| Crystal | Symmetry | Case | Theory | Remark | Result |
|---|---|---|---|---|---|
| an adlayer of C6H6 on Al-terminated γ-TiAl(110) | - | 1.83 nm² cell | rev-vdW-DF2 | at best metastable in rev-vdW-DF2; a forced packing, past saturation; the program warned about an electronic state | Φ(θ = 4.4 nm⁻²) 4.18 eV; mean net charge per adsorbate from Bader analysis, coverage 4.4 per nm² -1.32 e |
| amorphous In-Ga-Zn oxide (In:Ga:Zn = 2:1:2) | - | Zn atom (bonded to 4 O; 3.60 Å from the defect) at an O vacancy holding one H (charge +1; as H on metal; the missing O was bonded to 2 In and 2 Zn; nearest metals In at 2.1 Å, In at 2.3 Å, Zn at 2.5 Å, Zn at 3.1 Å and In at 3.7 Å) | HSE06 on r²SCAN geometries | such values missed their lab check; a learned potential made the glass | ⁶⁷Zn quadrupole coupling constant (C_Q) 21.2 MHz |
| HfO2 (hafnia) | Pca21, No. 29 | C-H pair (C_O–H_i), lowest-energy structure taken separately for each charge | r²SCAN | not checked against measurements | transition level ε(-1/-3) measured from the VBM 4.12 eV; pressure dependence of the (-1/-3) level above E_V, d(E_T − E_V)/dP 15 meV/GPa; pressure coefficient of the depth of the (-1/-3) charge transition level below the conduction band edge -4 meV/GPa |
| FeB-type HfSi | Pnma | - | HSE | not checked against measurements | ballistic conductance per unit area across the (111) plane 0.231 ×10¹⁵ S/m²; average Sharvin conductance per unit area over all plane orientations 0.227 ×10¹⁵ S/m² |
| monoclinic zirconium dioxide | P21/c, No. 14 | Ir atom occupying a Zr lattice site, lowest-energy structure taken separately for each charge | HSE | the spin is unsure; the supercell may bias an open shell's anisotropy; not checked against measurements | ε(+1/0) − E_VBM at ΔV/V = -1.5% (hydrostatic) 1.728 eV; ε(+1/0) − E_VBM at ΔV/V = +1.5% (hydrostatic) 1.760 eV; Fermi level above E_V at which the stable charge state changes between +1 and 0, with -2% biaxial strain in the (001) plane 1.894 eV; Fermi level above E_V at which the stable charge state changes between +1 and 0, with +2% biaxial strain in the (001) plane 1.671 eV; CTL (+1/0) referenced to the valence band edge at -1% strain, uniaxial loading along [100] 1.777 eV; CTL (+1/0) referenced to the valence band edge at +1% strain, uniaxial loading along [100] 1.696 eV |
| Si(100)-(2×1), with one Cl on each dimer atom, after replacing 6.8 Cl per nm² by F | - | reaction Cl(surface) + HF(g) → F(surface) + HCl(g), 1.18 nm² cell | RPA@PBEsol//r²SCAN+rVV10 | r2SCAN+rVV10 missed its lab check on metals | mean energy of reaction for building up this coverage from zero -0.15 eV |
| CH3C* → CH2C* + H* on Mo(111) | - | - | harmonic transition-state theory on r²SCAN+rVV10//rev-vdW-DF2 | the same calculation in rev-vdW-DF2 missed its lab check on barriers | log10 k_f(200 °C) in s⁻¹ 10.3; log10 k_f(300 °C) in s⁻¹ 10.7; log10 k_f(400 °C) in s⁻¹ 11.0; 300 °C reverse rate constant per site at unit coverages, log10(k/s⁻¹) 6.6 |
| gas-phase dissociative electron attachment e⁻ + SbCl2(NHMe) → SbCl2 + NHMe⁻ | - | - | ωB97M-V//ωB97X-D3(BJ) | not checked against measurements | thermochemical threshold at 0 K 2.23 eV |
| ring-opening reaction of cyclo[C(CHC)CHCHCHCH]* to adsorbed CHCHCHC(CH)CHC over Rh(111) | - | - | harmonic transition-state theory on RPBE//rev-vdW-DF2 | - | log10 k_f(200 °C) in s⁻¹ -0.1; log10 k_f(300 °C) in s⁻¹ 2.2; log10 k_f(400 °C) in s⁻¹ 3.8; log10 k_r (s⁻¹) for the reverse reaction at 300 °C 7.8 |
| reduced-density amorphous InGaZnO4 (ρ = 5.24 g cm⁻³) | - | 24 Ga atoms, no defects, quench #6 | r²SCAN with semicore states | such values missed their lab check; a learned potential made the glass | average absolute nuclear quadrupole coupling constant C_Q of ⁷¹Ga across all sites 17.0 MHz; average magnitude of C_Q(⁷¹Ga) for the 21 Ga atoms bonded to 4 O 17.6 MHz; average magnitude of C_Q(⁷¹Ga) for the 3 Ga atoms bonded to 5 O 12.9 MHz |
| SiO⁻ formation through loss of neutral OH in DEA to gaseous SiO(OH) | - | - | PBE0-D3(BJ)//ωB97X-D3(BJ) | not checked against measurements | thermochemical threshold at 0 K 2.45 eV |
| GeSi3 | P-4m2, No. 115 | Ca atom occupying a Si lattice site, chemically ordered alloy, 2g lattice site, coordination shell of 2 Si and 2 Ge with mean radius 2.38 Å | r²SCAN | the spin is unsure | unpaired-electron count n_unp at a net charge of -1 1; unpaired-electron count n_unp at a net charge of -2 0.0; on-site magnetic moment of Ca in the -1 charge state, integrated over the PAW sphere 0.05 μ_B |
| gas-phase reaction ZnH(OH) → Zn + H2O | - | - | ωB97M-V//PBE0-D3(BJ) | not checked against measurements; the program warned about an electronic state | enthalpy of activation at 298 K (one step) 282.3 kJ/mol; ΔG‡ (298 K, 1 bar), one step 278 kJ/mol; ΔG‡ (500 K, 1 bar), one step 275 kJ/mol; ΔG‡ (700 K, 1 bar), one step 272 kJ/mol |
| gaseous C2F3I⁻ | - | doublet, anion of: trifluoroiodoethylene | ωB97X-D3(BJ) | - | highest fluorine atomic spin population (Hirshfeld) 0.05; minimum Hirshfeld spin population on any C atom 0.01; highest carbon atomic spin population (Hirshfeld) 0.43; unpaired spin population on iodine from Hirshfeld analysis 0.50 |
| α-quartz SiO2(0001) with 9.7 geminal silanols per nm² | - | etch step (*O)2SiCl2 + HF(g) → (*O)SiCl2F + *OH (HF breaking the Si-O back bond), 1.44 nm² cell | transition-state theory on rev-vdW-DF2//r²SCAN+rVV10 | r2SCAN+rVV10 missed its lab check on barriers | decadic logarithm of the barrier-crossing frequency per vacant site in s⁻¹ from the gas at 1 Torr and 25 °C -15.0; decadic logarithm of the barrier-crossing frequency per vacant site in s⁻¹ from the gas at 1 Torr and 250 °C -7.6; decadic logarithm of the barrier-crossing frequency per vacant site in s⁻¹ from the gas at 1 Torr and 600 °C -3.6; log10 of the rate constant in s⁻¹ for passage from the adsorbed state through the TS at 25 °C -11.6; log10 of the rate constant in s⁻¹ for passage from the adsorbed state through the TS at 250 °C -1.3; log10 of the rate constant in s⁻¹ for passage from the adsorbed state through the TS at 600 °C 4.1 |
| SiCl2 on Si-terminated Mo5Si3(110) | - | - | rev-vdW-DF2 | this method missed its lab check | adsorption energy E_ads (negative = bound) -2.56 eV; formation energy w.r.t. HCl(g) + SiH4(g) + H2(g) -2.76 eV |
| rutile tin dioxide | - | N-vacancy pair (N_O–Vac_O), charge +2, spin 1/2, about C2v symmetry, nucleus: Sn with 4 O at 1.96 to 2.04 Å and 1 N at 2.07 Å, 2.07 Å from the atom with the most spin, mean of 2 alike | r²SCAN on HSE06 geometries | the isotropic part lacks core polarization | Fermi contact term of the ¹¹⁹Sn hyperfine interaction 450 MHz; axial component b of the tin-119 hyperfine tensor (A∥ = A_iso + 2b) 11.2 MHz |
| V_O + N near the interface of a-HfO2 on a-In2O3 | - | d_int = 1.0 Å (in a-HfO2, from interface #1) | HISS | one site in one model; includes a wider rearrangement of the stack; the same calculation in HSE06 missed its lab check | thermodynamic charge-state transition energy (+4/+2) measured from the valence band top of amorphous In2O3 1.96 eV; thermodynamic charge-state transition energy (+2/-1) measured from the valence band top of amorphous In2O3 2.47 eV |
| gaseous Hf(MeCp)2Me(OMe) | - | name: methoxo(methyl)bis(methylcyclopentadienyl)hafnium | B2GP-PLYP-D3(BJ)//ωB97X-D3(BJ) | not checked against measurements; more diffuse functions might bind the anion more; the ion is at best metastable | adiabatic electron affinity EA_ad -0.39 eV; vertical detachment energy of the anion 0.05 eV |
| a free-standing (110) film of 16 cation layers cut from rock salt (Fm-3m) MgO | - | bare | r²SCAN+rVV10 | not checked against measurements | effective coordination number in cation layer 7 from the surface, averaged over both faces 6.0; effective coordination number in cation layer 8 from the surface, averaged over both faces 6.0 |
| aqueous [Y(HO2)(OH)(H2O)5]⁺ | - | dodecahedral, singlet, ligand bound by 1 O and 1 OH, protonated at coordinated O; ligand, in any protonation state: peroxide | ωB97M-V/SMD//B3LYP-D4 with 12 explicit outer waters | - | combined IAO charge of all outer-sphere H2O molecules 0.21 e |
| the gas-phase dissociative ionization e⁻ + Mn(allyl)2 → Mn(allyl)⁺ + allyl + 2 e⁻ | - | - | r²SCAN-D4//ωB97X-D3(BJ) | not checked against measurements; a ground state's spin is unsure | thermochemical threshold at 0 K 9.04 eV |
| clean (110) surface of GaAs | - | recoil ejection of As from the surface, kick 25° from the outward normal at a random open azimuth to the As atom, which has 3 As-Ga bonds to the surface and is outermost, 1.35 nm² cell at 0 K | HSE06 on r²SCAN geometries | not checked against measurements | energy to remove a neutral As atom to infinity without relaxation 5.70 eV |
| gas-phase electron–SeO2F2 collision process yielding the SeOF2⁺ fragment ion, a neutral O atom and 2 free electrons | - | - | B2GP-PLYP-D3(BJ)//ωB97X-D3(BJ) | not checked against measurements | thermochemical threshold at 0 K 14.01 eV |
| atomic Si on the Cu(111) surface | - | 2.0 Si atoms/nm², most stable site | rev-vdW-DF2 | - | lowest of the three vibrational frequencies of Si (host atoms fixed) 141 cm⁻¹; middle of the three vibrational frequencies of Si (host atoms fixed) 147 cm⁻¹; highest of the three vibrational frequencies of Si (host atoms fixed) 288 cm⁻¹ |
| CH3CH2CH2CH adsorbed on Co(0001) | - | - | rev-vdW-DF2 | - | shortest adsorbate-to-substrate C–Co bond distance 1.95 Å; shortest adsorbate-to-substrate H–Co bond distance 1.66 Å; d_C–H of the adsorbed species 1.20 Å; longest carbon-carbon bond length in the adsorbate 1.54 Å |
| gas-phase dissociative ionization e⁻ + TaCl4(StBu) → TaCl3(StBu) + Cl⁺ + 2 e⁻ | - | - | ωB97M-V//ωB97X-D3(BJ) | not checked against measurements | thermochemical threshold at 0 K 16.36 eV |
| gaseous SiH2(NMe2)2⁺ | - | doublet, cation of: bis(dimethylamino)silane | ωB97X-D3(BJ) | - | vibrational zero-point energy 4.971 eV |
| hcp ruthenium | P63/mmc, No. 194 | - | r²SCAN+SOC | not checked against measurements | total Fermi surface area, summed over both spins 65.8 Å⁻²; Fermi velocity averaged over the Fermi surface 7.50 ×10⁵ m/s; electronic density of states at the Fermi energy, N(E_F) 0.772 states/(eV atom) |
| amorphous-phase AlOF | - | reaction AlH* + F* + SiH4(g) → AlH2* + SiH3F(g) at a top Al atom (originally bonded to 4 F and 2 O), 1.39 nm² cell of a rebuilt version of the surface | r²SCAN+rVV10 | not checked against measurements; a state may be metastable; one site of one small amorphous model | energy of reaction for ligand uptake 1.09 eV |
| B-Ta2O5 | C2/c | Be on Ta's site | HSE | this charge state isn't settled | minimum Be–O interatomic distance in charge state +3 1.58 Å; Δr(Be) from the lattice site, q = +3 1.62 Å; minimum Be–O interatomic distance in charge state +2 1.64 Å; Δr(Be) from the lattice site, q = +2 1.61 Å; minimum Be–O interatomic distance in charge state +1 1.56 Å; Δr(Be) from the lattice site, q = +1 0.93 Å |
| non-crystalline Al2O3 with 7.2 surface OH groups per square nanometer | - | reaction iPrOH → OiPr* + H* (by O-H scission; iPrOH = isopropanol), in-plane cell area 1.11 nm² | ωB97M-V//r²SCAN+rVV10 | r2SCAN+rVV10 missed its lab check on barriers; one patch of a glass that a learned potential made; the slab has a lower form | surface reaction barrier starting from the adsorbed state 0.68 eV; apparent barrier (transition state vs. separated reactants) -0.58 eV |